Computed values

Calculations on Ag1 Al1 Co1 (space group P3m1) ((0001) plane strained biaxially by +2.4%) with CHGNet 0.3.0 (machine-learned potential) yield a ΔE vs. the undeformed cell of 11.11 meV per atom and an avg. in-plane stress (+ = tension) of 4.740 GPa.

With PBE, we obtain for Fe1 Ga2 Te4 (space group P4̄2m) (pressurized to 3 GPa) a magnetic moment of 0.0 μB per atom.

Calculations on Mo2 S1 Te3 (space group Imm2) ((010) plane strained biaxially by +0.5%) with rev-vdW-DF2 yield an effective mass of electrons of 0.66 mₑ.

With PBE, we obtain for aluminum tantalate (space group Cmc2₁) (under uniaxial strain of -1.5% in the [001] direction) a ΔE vs. the undeformed cell of 0.915 meV per atom and a uniaxial normal stress (compression negative) of -1.653 GPa.

With PBEsol, we obtain for Ge1 O8 Si3 (space group R3̄) ((0001) plane strained biaxially by +1.5%) a lattice parameter a of 6.564 Å, a cell length c of 7.552 Å, a calculated density of 5.037 g cm⁻³, a nearest-neighbor distance averaged over all atoms of 1.820 Å, a shortest Si–neighbor distance in the first coordination shell of 1.787 Å and a maximum distance from Si to its first-shell neighbors of 1.895 Å.

With PBE, we obtain for La1 O6 Pb2 Ta1 (space group R3) (R3 atomic arrangement with 59% mixed pairs) an effective mass of electrons of 1.34 mₑ.

With PBE+D3(BJ), we obtain for Nb1 S3 Se1 Sn1 (space group P3m1) a calculated density of 5.108 g cm⁻³, a nearest-neighbor distance averaged over all atoms of 2.543 Å, a lattice parameter a of 3.533 Å, a cell length c of 11.63 Å and an average Nb-site bond length (6 nearest neighbors) of 2.560 Å.

With PBEsol, we obtain for Fe1 Pd1 (space group P6̄m2) a calculated density of 10.15 g cm⁻³, a nearest-neighbor distance averaged over all atoms of 2.637 Å, a lattice parameter a of 2.679 Å, a cell length c of 4.271 Å and an average Pd-site bond length (12 nearest neighbors) of 2.658 Å.

With PET-OMat-S (machine-learned potential), we obtain for Cr3CoAs4 (space group P2/m) a K0 of 95 GPa.

Calculations on O6 Pb2 Ru1 Ti1 (space group I4/m) with PBE yield a spin polarisation in the vicinity of the Fermi level of -99.69 % and a maximum atom-resolved spin moment of 1.054 μ_B.

With r²SCAN, we obtain for an atomically thin sheet of chromium diselenide (uniaxially strained in-plane by +2%, normal to a shortest lattice vector) a WF of 6.1 eV.

With PBEsol, we obtain for Ti6IrCu (space group Pm-3) a calculated density of 7.473 g cm⁻³, a nearest-neighbor distance averaged over all atoms of 2.540 Å, a lattice parameter a of 4.941 Å and an average Cu-site bond length (12 nearest neighbors) of 2.761 Å.